* Ir2CuAl8 [Immm, #71]: DFT (r2SCAN) absorptive part ε2 of the interband dielectric function averaged from 800 to 2500 nm 35